Computed values

According to scalar-relativistic r²SCAN, a pair of neutral Mg and Xe atoms in vacuum (positive sign corresponds to δ+ on Xe, lowest electronic state obtained) has an electric dipole moment at an internuclear distance of 1.1 Å of 4.93 D, an electric dipole moment at an internuclear distance of 1.2 Å of 4.88 D, an electric dipole moment at an internuclear distance of 1.3 Å of 4.94 D, an electric dipole moment at an internuclear distance of 1.4 Å of 5.09 D, an electric dipole moment at an internuclear distance of 1.5 Å of 5.27 D and an electric dipole moment at an internuclear distance of 1.6 Å of 5.45 D.
At the LDA level, a parallel-stacked heterobilayer of ZrSe2 on GaSe sliding from the AbbA BcA to the AbbA CaB configuration (site order bottom to top, uppercase = anion, coherently strained layers) (remark: not checked against measurements) shows a peak interlayer shear stress (out of AbbA BcA stacking) of 451 MPa.
At the RPBE level, P replacing Al at the Σ7 (321) symmetric tilt boundary about [-111] in CsCl-type NiAl (A = 0.92 nm² per solute) (remark: not checked against measurements) shows an energy change on moving the solute from a substitutional site in bulk NiAl to the most stable segregation site of -0.89 eV.
According to ωB97M-V//ωB97X-D3(BJ), electron-impact ion-pair formation from gas-phase Pt(CO)3(PH3) producing Pt(CO)3⁻ and PH3⁺ (remark: not checked against measurements) has a thermochemical reaction threshold ΔE(0 K) of 9.37 eV.
At the GGA-PBEsol level, zb-AlN:Mg,Zr with Mg on 12.5% and Zr on 12.5% of cation sites (no applied stress, one SQS realization with cell contents Al36Mg6Zr6N48) (remark: not checked against measurements) shows a unit-cell parameter a of 4.490 Å.
At the r²SCAN+rVV10 level, the etch step *AlCl2 + *Cl → AlCl3(g) (the Al is an adatom, and takes Cl from the terrace) on RuAl(110) with a terrace Cl coverage of 6.0 nm⁻² (A = 1.00 nm² per surface cell) (remark: its electronic state is in doubt; r2SCAN+rVV10's magnetism here may be an artefact) shows a r(Al-Cl) at the TS, bond formed of 2.30 Å, a Ru-Cl interatomic distance at the saddle point, shorter of two bonds the reaction breaks of 3.18 Å, a Ru-Cl distance at the transition state, a bond that the reaction breaks, longer of two of 3.37 Å and a minimum possible magnitude of the TS imaginary frequency of 21 cm⁻¹.
At the rev-vdW-DF2 level, Hf(NEtMe)4 adsorbed on bare Ru(0001) (coverage 0.63 × 10¹⁴ cm⁻², molecular state) shows a closest bonding distance of adsorbate Hf to surface Ru of 2.85 Å.
At the TASK on r²SCAN+rVV10 geometries level, a capacitor at V = 0 (film: wurtzite Al0.67Sc0.33N (0001), both electrodes: TaN (111) with Ta termination) (thickness = 8 cation planes, lower-concentration cation in ordered zigzag chains, misfit strain applied to the rock-salt TaN electrodes, abrupt interfaces and a single domain assumed) (remark: the same calculation in r2SCAN+rVV10 missed its lab check; the electrode is strained by up to 5.4%; a band edge is near the Fermi level in r2SCAN+rVV10, so carriers may spill into the film; includes any change in the interface's bonding) shows a Δφ_Bn on switching P from pointing toward the electrode to pointing away from it of 0.76 eV.
At the harmonic transition-state theory on RPBE//rev-vdW-DF2 level, the elementary step CH3CHC* + * → CH2CHC* + H* on Co(0001) shows a log10 of the rate constant of the forward reaction in s⁻¹ at 200 °C of 2.0, a log10 of the rate constant of the forward reaction in s⁻¹ at 300 °C of 3.9, a log10 of the rate constant of the forward reaction in s⁻¹ at 400 °C of 5.2 and a log10 k_b (s⁻¹ per site, unit coverages) at 300 °C of 6.6.
According to PBE0-D3(BJ), gaseous SnF4(OMe2) has a Sn-F bond length (central atom to ligand) of 1.904 Å, a Sn-O bond length (central atom to ligand) of 2.249 Å, an IAO charge on the central Sn of 2.16 e and a QTAIM charge on the central Sn of 2.74 e.
According to r²SCAN+rVV10 on rev-vdW-DF2 geometries, an ordered monolayer of the amine C10H6F17N (R-NH2 → RNH2*, R = 1H,1H,2H,2H-perfluorodecyl) on TiO2(101) (anatase, clean surface) (molecules packed at 2.58 per nm², 1 to a cell) (remark: this kind of calculation missed its lab check; such changes were mostly too negative) has a coating-induced work function change Δφ from the vacuum level shift under flat-band conditions of -1.26 eV.
According to r²SCAN, wurtzite AlN with 8.33% Sc on the cation sublattice (single-domain (0001) epitaxial film, +1% biaxial strain, alloy modeled by one Al44Sc4N48 SQS) (remark: not checked against measurements) has an elastic tensor component C11 of 361 GPa, an elastic tensor component C12 of 129 GPa, an elastic tensor component C13 of 113 GPa, an elastic tensor component C33 of 303 GPa and an elastic tensor component C44 of 121 GPa.
At the ωB97X-D3(BJ) level, gaseous Rh(PF3) (name: (trifluorophosphine)rhodium) shows a net Hirshfeld charge on the Rh atom of 0.10 e, a q_Hirshfeld(PF3) of -0.10 e, a Hirshfeld N_α − N_β for the Rh atom of 1.02 and a Hirshfeld spin population on the trifluorophosphine ligand of -0.02.
According to ωB97M-V, the gas-phase reaction BiH2Br → BiH + HBr (remark: spin-contaminated) has a modulus of the imaginary harmonic frequency of the transition structure of 488 cm⁻¹, an internuclear distance of the partially broken Bi-H bond in the activated complex of 2.146 Å, an internuclear distance of the partially broken Bi-Br bond in the activated complex of 2.986 Å and a d(Br-H) of the forming bond in the transition state of 1.553 Å.
At the r²SCAN-D4//ωB97X-D3(BJ) level, the gas-phase dissociative ionization e⁻ + In(NMe2)2 → In(NMe2) + NMe2⁺ + 2 e⁻ (remark: not checked against measurements; a ground state's spin is unsure; the ion is taken intact, though it has a lower isomer) shows a thermochemical reaction threshold ΔE(0 K) of 9.27 eV.
At the rev-vdW-DF2 level, hydrogen transfer to the surface (SiH2I2* → SiHI2* + H*) on Si-terminated CoSi2(111) with an initial Si adatom density of 16.1 nm⁻² (lateral cell area: 1.12 nm²) (remark: this method missed its lab check on clean surfaces' barriers) shows an activation barrier relative to the adsorbed reactant of 0.49 eV, a reverse activation barrier from the separately adsorbed products of 1.36 eV and an apparent activation barrier, referenced to the gas-phase reactant of -0.02 eV.
At the ωB97M-V//ωB97X-D3(BJ) level, the gas-phase EI fragmentation pathway RuF3(OH) + e⁻ → RuF2(OH) + F⁺ + 2e⁻ (remark: not checked against measurements; a ground state's spin is unsure) shows a thermochemical reaction threshold ΔE(0 K) of 20.74 eV.
At the RPBE level, the (30-34) twin boundary in WC-type WC (remark: not checked against measurements; a lower structure may exist) shows an excess energy of the grain boundary per unit area of 3.172 J/m^2.
At the HSE06 on r²SCAN+rVV10 geometries level, CaSnO3 with the defect pyrochlore structure (fully optimized at 0 GPa) (remark: not checked against measurements; the defect-pyrochlore cell's phonons weren't tested) shows a relative phase energy E − E(perovskite) of 1397.5 meV per formula unit.
At the GGA-PBEsol level, the B step (close-packed, with a triangular microfacet) on the (111) surface of NiSi2 (fluorite structure, unreconstructed, terrace ending in a whole Si-Ni-Si layer, one layer high, from the vicinal (553) surface with terraces 14.3 Å wide, second lowest-energy edge termination in PBEsol at midway chemical potentials, whose least coordinated atom is Ni with 4 neighbours, with 1 fewer Si atom per period than the crystal and its terraces would have, for the Ni atom with 6 neighbours within 2.80 Å) shows an outward relaxation perpendicular to the vicinal surface relative to the bulk-terminated position of -0.12 Å, a mean bond strain with respect to the bulk crystal of -2.1 % and a mean energy of the filled d states (E_F set to zero) of -2.91 eV.
According to RPBE//r²SCAN+rVV10, the etch step *CuF + *F → CuF2(g) (the Cu is an adatom, and takes F from the terrace) on Cu(100) with 3.9 F/nm² on the terrace (A = 1.01 nm² per surface cell) (remark: not checked against measurements; the open-shell product is less sure) has a ΔE_r for forming the separated products of 1.77 eV and a desorption energy (E_des) of the gas-phase product of 2.13 eV.
According to r²SCAN+rVV10, a single Ag adatom on clean α-Al2O3(0001) (remark: this method missed its lab check on barriers) has an E_a for hopping along the fast-diffusion direction of 0.134 eV.
At the LAK + Boltzmann transport with a constant relaxation time level, CoAs2 in Pnnm (r2SCAN structure, axes c < a < b) (remark: the same calculation in r2SCAN missed its lab check on Hall coefficients for a constant mean free path; a component's sign depends on the scattering that is assumed; so anisotropic that a polycrystal's value can lie far from the mean) shows an ordinary Hall effect (OHE) coefficient in a weak a-axis magnetic field at 295 K (negative for electrons) of -1.74 ×10⁻¹⁰ m³/C, an ordinary R_H (B ∥ b, B → 0, 295 K) of -1.76 ×10⁻¹⁰ m³/C, an ordinary Hall coefficient R_0 in the low-field limit (T = 295 K, H ∥ c, negative for electrons) of -5.18 ×10⁻¹⁰ m³/C and an ordinary Hall effect (OHE) coefficient averaged over orientations at 295 K (weak field, negative for electrons) of -2.90 ×10⁻¹⁰ m³/C.
At the binary-encounter-Bethe (BEB) theory on Hartree-Fock orbitals with an ωB97M-V threshold level, gaseous TiCpCl3 (name: trichloro(cyclopentadienyl)titanium) (remark: not checked against measurements; Hartree-Fock's electronic state may differ from DFT's) shows a peak total electron-impact ionisation cross-section of 22.0 Å² and a position of the maximum in the electron ionisation cross-section of 74 eV.